Computed values

| formula | symmetry | case | functional | remark | result | expt. |
|---|---|---|---|---|---|---|
| HP3-SiS2 | - | - | GAM | - | ⟨ε∞⟩ 4.669; polarization-averaged long-wavelength refractive index 2.161; ne − no 0.039 | - |
| La2AsTe | No. 123 | - | HISS+SOC | - | calculated energy band gap 0.00 eV | - |
| LuGa2N3 | No. 44 | - | DFT-r2SCAN | without LO-TO splitting | highest phonon wavenumber at q = 0 (without LO–TO splitting) 648 1/cm | - |
| Nb2Ru2CN | No. 6 | - | PET-OMat-S (machine-learned potential) | - | polycrystalline shear modulus in the Voigt-Reuss-Hill approximation 85.56 GPa; E_Hill 228.9 GPa; VRH Poisson's ratio 0.338; longitudinal wave speed cL in a polycrystal 6.165 km s⁻¹; transverse elastic wave velocity in the polycrystal 3.053 km s⁻¹; Debye characteristic temperature from elastic data 439.8 K | - |
| rock-salt MgSe | Fm-3m | +3.6% uniaxial strain along [001] | r2SCAN+D3(BJ) | - | V/N 20.5 Å^3/atom | - |
| SrAuLiSi2 | I-4m2 | - | HSE12s+SOC | - | V/N 19.3 Å^3/atom | - |
| MgLaPt2Zn2 | No. 164 | - | vdW-DF2 | - | lowest q = 0 optical phonon frequency ν_opt (minus sign if imaginary) 39.74 1/cm | - |
| CsCl-type LuZn | - | - | PET-OMAD-S (machine-learned potential) | without LO-TO splitting | highest phonon wavenumber at q = 0 (without LO–TO splitting) 144 1/cm | - |
| Fe2CuAl3 | No. 123 | +1.5% [110] uniaxial strain | DFT-r2SCAN | doubtful: the cells may be in different spin or electronic states, so their differences needn't come from the stated change | density of electronic states g(E) within roughly 0.2 eV on either side of the Fermi level 0.568 states/eV per atom; electron spin polarization in an energy window around EF -54.91 %; maximum spin magnetic moment on a single atom 2.034 μB; strain energy Es 1.241 meV atom⁻¹; stress along the uniaxial loading direction (positive for tension) -6.555 GPa | - |
| K2AgIrCl6 | No. 164 | - | DFT-PBEsol | - | bulk modulus B 14 GPa | - |
| 4H-SiC | - | at a pressure of 2.5 GPa | PET-OMAD-S (machine-learned potential) | - | elastic modulus C44 149.2 GPa; VRH Poisson's ratio 0.184; longitudinal wave speed cL in a polycrystal 11.91 km s⁻¹; transverse elastic wave velocity in the polycrystal 7.412 km s⁻¹; Debye characteristic temperature from elastic data 1120 K | SiC (4H, P63mc) at ambient pressure: C44 163 GPa (300 K), Poisson's ratio 0.21 (298 K), longitudinal speed of sound 13.5 km/s, Debye temperature 1300 K (300 K); SiC (phase not stated) at ambient pressure: transverse speed of sound 7600 m/s (ceramic, 1.8% porosity) |
| Ti3ZnAl2 | No. 123 | - | DFT-HSE06 | - | lowest q = 0 optical phonon frequency ν_opt (minus sign if imaginary) 113.1 1/cm | - |
| PbBrI | No. 12 | - | DFT-HSE06 | - | calculated direct band gap 3.180 eV | - |
| LaCu2Au | P4/mmm | - | PET-OMAD-S (machine-learned potential) | doubtful: it relaxed to a cell whose proportions differ from the given one's by over 8%; without LO-TO splitting | highest phonon wavenumber at q = 0 (without LO–TO splitting) 151 1/cm | - |
| Ag2HgSiS2Te2 | No. 42 | - | HSE12+SOC | - | calculated direct band gap 1.131 eV | - |
| SrAl2PtPb | No. 107 | - | DFT-HSE06 | - | density of electronic states g(E) within roughly 0.2 eV on either side of the Fermi level 0.277 states/eV per atom; polycrystalline shear modulus in the Voigt-Reuss-Hill approximation 34.61 GPa; E_Hill 89.28 GPa; elastic modulus C11 122.3 GPa; elastic modulus C12 29.54 GPa; elastic modulus C13 57.03 GPa | - |